DFT results

formula & space group & method & result \\
\hline
CeHBrCl & P6$_{3}$mc & r2SCAN+rVV10 & electron density of states mass 20 m_e; effective density of conduction states at 300 K 2.3e+21 per cm³; distance to the next conduction band of its spin 0.00 eV; hole mass 29 m_e; hole density of states mass 23 m_e; effective density of valence states at 300 K 2.7e+21 per cm³ \\
BaCaWF$_{7}$ & P2$_{1}$/c & r2SCAN+U & electron density of states mass 0.55 m_e; effective density of conduction states at 300 K 1e+19 per cm³; distance to the next conduction band of its spin 0.83 eV; hole density of states mass 26 m_e; effective density of valence states at 300 K 3.3e+21 per cm³; distance to the next valence band of its spin 0.00 eV \\
Ba$_{3}$Y$_{2}$WO$_{9}$ & Immm & r²SCAN & electron density of states mass 3.3 m_e; effective density of conduction states at 300 K 1.5e+20 per cm³; distance to the next conduction band 0.05 eV; hole mass 0.82 m_e; hole density of states mass 5.6 m_e; effective density of valence states at 300 K 3.3e+20 per cm³ \\
LaMgB5O10 & P21/c & r²SCAN & electron density of states mass 31 m_e; effective density of conduction states at 300 K 4.2e+21 per cm³; distance to the next conduction band 0.00 eV; hole mass 16 m_e; hole density of states mass 13 m_e; effective density of valence states at 300 K 1.2e+21 per cm³ \\
K2Zn(NH2)4 & P21/c & r²SCAN & electron density of states mass 0.44 m_e; effective density of conduction states at 300 K 7.4e+18 per cm³; distance to the next conduction band 0.93 eV; hole mass 13 m_e; hole density of states mass 13 m_e; effective density of valence states at 300 K 1.2e+21 per cm³ \\
RbZnAuS$_{2}$ & Cmme & r2SCAN+rVV10 & electron density of states mass 0.49 m_e; effective density of conduction states at 300 K 8.7e+18 per cm³; distance to the next conduction band 0.16 eV; hole mass 0.46 m_e; hole density of states mass 1.4 m_e; effective density of valence states at 300 K 4e+19 per cm³ \\
C7H5F2NO & P21 & r2SCAN+rVV10 & electron density of states mass 4.8 m_e; effective density of conduction states at 300 K 2.6e+20 per cm³; distance to the next conduction band 0.00 eV; hole mass 3.5 m_e; hole density of states mass 4.7 m_e; effective density of valence states at 300 K 2.5e+20 per cm³ \\
Tl$_{2}$AgCaBr$_{5}$ & Cmc2$_{1}$ & r2SCAN+rVV10 & electron density of states mass 1.4 m_e; effective density of conduction states at 300 K 4.3e+19 per cm³; distance to the next conduction band 0.61 eV; hole mass 2.6 m_e; hole density of states mass 4.1 m_e; effective density of valence states at 300 K 2.1e+20 per cm³ \\